First-principles data

| formula | space group | system | theory | remark | result |
|---|---|---|---|---|---|
| orthorhombic perovskite-type LaScO3(010) covered by Ru(0001) | - | - | r2SCAN+rVV10 | this method failed a lab check: a work of adhesion's change between two substrates | ideal work of separation (W_sep) 1.28 J/m²; metal–substrate work of adhesion Wa (not exceeding 2σ_metal) 1.28 J/m²; wetting angle θ 127 ° |
| AuC2GaMn4 | P-6m2 | - | r2SCAN with spin–orbit coupling | - | anisotropy energy E_ani -0.15 meV per magnetic atom |
| AlSr2 | C2/m | - | r²SCAN | - | cohesive energy per atom 2.56 eV per atom; electronic density of states at the Fermi level N(EF) 0.50 per eV per atom; γ_bare 3.57 mJ/(mol K²); crystallographic density Dx 2.66 g/cm³ |
| O2Sb2Sr2Te3 | C2/m | - | HSE06 with spin–orbit coupling | - | Seebeck coeff. (intrinsic, 2nd most conductive direction, 900 K) 46 μV/K |
| Hf16.67Si16.67O66.67 glass | - | Au interstitial (Au_{i}) | HSE06 | this method missed its lab check; a learned potential made the glass | σ of the vertical level E − EV over sites, q = +2 → +1 0.37 eV; σ of the vertical level E − EV over sites, q = +1 → 0 0.10 eV; σ of the vertical level E − EV over sites, q = 0 → +1 0.52 eV; σ of the vertical level E − EV over sites, q = 0 → -1 0.33 eV; σ of the vertical level E − EV over sites, q = -1 → 0 0.26 eV |
| BiFeO | P2/c | - | r2SCAN+rVV10 | - | mean atoms-in-molecules (AIM) charge on Bi -0.04 e; mean atoms-in-molecules (AIM) charge on Fe 1.33 e; mean atoms-in-molecules (AIM) charge on O -1.29 e |
| half-Heusler GaPtTa | - | vacancy on the Ga sublattice (VGa) | DD-RSH-CAM | further charges may be stable | triple acceptor level (2-/3-) above Ev 0.81 eV; triple acceptor level (2-/3-) below Ec 0.44 eV |
| Se3Sn | P2_1/m | - | r2SCAN with spin–orbit coupling | The undoped crystal's own electrons and holes change the coefficient by 10 μV/K or more up to 10²⁰ per cm³ at 300 K, up to 10²⁰ at 600 K and up to 10²¹ at 900 K, and the second set's often at heavier doping and lower temperature too. Those values hang on the overlap, and on giving electrons and holes the same relaxation time. r2SCAN can close a real gap. HSE06 gives these bands no gap | thermopower S at 300 K (undoped, direction of third-highest electrical conductivity) 9 μV/K; thermopower S at 600 K (undoped, direction of third-highest electrical conductivity) -7 μV/K |
| Ag4TeO5 | I4/m | - | HSE06 with spin–orbit coupling | - | intrinsic Seebeck coefficient along the a axis at 600 K -551 μV/K; intrinsic Seebeck coefficient along the a axis at 900 K -390 μV/K; undoped thermopower at 600 K with ∇T along c -624 μV/K; undoped thermopower at 900 K with ∇T along c -429 μV/K |
| C4H6ClCuN10 | P2/c | - | r2SCAN+rVV10 shifted to the HSE06 gap | - | refractive index at 589 nm 1.59; direct absorption coefficient at 589 nm 28 per μm |
| K4Nb8O34P4Si | P-4m2 | Si-on-Nb antisite defect (SiNb), site 4i at 0.32 0.32 0.5, in the growth that favours it most | r2SCAN with HSE06 band edges | By its imaginary polar vibration the perfect crystal would distort at 0 K, and these numbers are for the undistorted form | formation energy ΔEf with the Fermi level at the center of the bandgap 1.18 eV |
| BaF2O7Si2Y2 | P-1 | N substituting for O (NO), site 2i at 0.32 0.07 0.35, in the growth that favours it most | r2SCAN with HSE06 band edges | - | formation energy ΔEf with the Fermi level at the center of the bandgap 0.92 eV |
| FeN2Sr | P2_1/c | - | r²SCAN | - | volume 14.6 Å3/atom |
| cubic BN(100) deposited on cubic RuS2(100) | - | - | r2SCAN+rVV10 with HSE06 band edges | - | VBO (film relative to the substrate) -0.03 eV; CBO (film relative to the substrate) 4.02 eV |
| GaPSeS3 | P1 | - | r²SCAN | - | Ga a-axis RMS displacement at 298 K 0.104 Å; rms vibrational amplitude of Ga in the b direction at 298 K 0.106 Å; square root of the c-axis mean-square displacement (MSD) of Ga at 298 K 0.104 Å; P a-axis RMS displacement at 298 K 0.095 Å; rms vibrational amplitude of P in the b direction at 298 K 0.098 Å; square root of the c-axis mean-square displacement (MSD) of P at 298 K 0.093 Å |
| SiO2(0001) (quartz type) covered by Ir(111) | - | - | r2SCAN+rVV10 | - | interfacial distance 3.23 Å |